r²SCAN run on K₃ScCl₆ (Fm3̄m, no. 225) (remark: doubtful) finished: electron effective mass = 2.55 electron masses
GGA-PBEsol run on Sc₂InGa₃N₆ (Pm, no. 6), +1.5% (010) biaxial strain (remark: doubtful: the gap is so narrow that the bands may be inverted) finished: electron effective mass = 0.22 electron masses
vdW-DF2 run on Sn3SiO8 (R-3), +0.8% biaxial strain in the (0001) plane finished: electron effective mass = 0.16 electron masses
mBJ run on ordered Sc₀.₂₅Ga₀.₇₅N (Pm, no. 6) finished: electron effective mass = 0.29 electron masses
GGA-PBE run on B2AlGaO6 (R-3), at 15 GPa finished: electron effective mass = 0.78 electron masses
mBJ run on Y₂In₃AlN₆ (Cm, no. 8) finished: electron effective mass = 0.16 electron masses
r2SCAN+rVV10 run on Pb₂InPO₆ (Pmm2, no. 25) finished: electron effective mass = 0.32 electron masses
LDA run on SnPtS4 (C2/m), +1.5% biaxial strain in the (001) plane finished: electron effective mass = 0.40 electron masses
GGA-PBE run on BiIn2SbTe6, sheet, -2% uniaxial strain along a shortest lattice vector (remark: doubtful: the gap is so narrow that the bands may be inverted) finished: electron effective mass = 0.16 electron masses
GGA-PBE run on spinel ZnIn2O4 (Fd-3m), -1% uniaxial strain along [111] finished: electron effective mass = 0.17 electron masses
GGA-PBEsol run on Y₂ZrO₅ (Pnma, no. 62), uniaxially strained by +3% along [001], zero transverse strain finished: electron effective mass = 0.55 electron masses
GGA-PBE run on ordered Sc₀.₅In₀.₅N (R3̄m, no. 166) finished: electron effective mass = 0.71 electron masses
PBE+D3 run on La₂S₂Te (I4/mmm, no. 139), at p = 6 GPa (remark: doubtful) finished: electron effective mass = 0.45 electron masses
r²SCAN run on LiScSe2 (Pna21), on the lattice of LiInSe2 finished: electron effective mass = 2.31 electron masses
SCAN run on SnGeSe2 (Pmn21) finished: electron effective mass = 0.22 electron masses
GGA-PBEsol run on GaYN₂ (Cm, no. 8) finished: electron effective mass = 0.28 electron masses
LDA run on MgSnS₂ (P4mm, no. 99) finished: electron effective mass = 0.33 electron masses
LDA run on SiPBr (Ima2, no. 46) finished: electron effective mass = 0.47 electron masses
GLLB-SC run on ordered In₀.₂₅Al₀.₇₅Sb (Amm2, no. 38), -1% [001] uniaxial strain (remark: doubtful) finished: electron effective mass = 0.16 electron masses
GLLB-SC run on gold(I) bromide (AuBr) (P4₂/ncm, no. 138) finished: electron effective mass = 0.68 electron masses
GGA-PBEsol run on Ca₂ZrTiO₆ (P4/mmm, no. 123) (remark: doubtful) finished: electron effective mass = 0.65 electron masses
r²SCAN run on Sc₃Y₂Al₃N₈ (Cm, no. 8), -0.8% (010) biaxial strain finished: electron effective mass = 0.46 electron masses
GGA-PBE run on AlGa₃AsP₃ (R3m, no. 160) finished: electron effective mass = 0.17 electron masses
BLYP run on Ruddlesden-Popper Sr2ZrO4 (I4/mmm), -4.5% biaxial strain in the (001) plane (remark: doubtful) finished: electron effective mass = 0.51 electron masses
LDA run on MgCd₄Zn₃O₈ (Pm, no. 6), -1.2% [001] uniaxial strain finished: electron effective mass = 0.10 electron masses
GGA-PBEsol run on rubidium hexafluoroantimonate (RbSbF₆) (R3̄, no. 148), +2.4% (101̄0) biaxial strain finished: electron effective mass = 0.87 electron masses
GFN1-xTB (tight binding) run on ordered Hf₀.₂₅Ti₀.₇₅O₂ (C222, no. 21), (001)-plane biaxial strain: -3%, cell clamped out of plane (remark: doubtful) finished: electron effective mass = 1.03 electron masses
GGA-PBEsol run on reidite (zirconium silicate), -2% (100) biaxial strain (remark: doubtful) finished: electron effective mass = 3.50 electron masses
RPBE run on cubic SnTiO₃ (remark: doubtful) finished: electron effective mass = 0.65 electron masses
GGA-PBE run on YSc₂Ga₂N₅ (R3m, no. 160) finished: electron effective mass = 0.43 electron masses
GGA-PBE run on HfWO₅ (Pmn2₁, no. 31) finished: electron effective mass = 0.76 electron masses
GGA-PBEsol run on RbAgO (I4/mmm, no. 139) finished: electron effective mass = 0.50 electron masses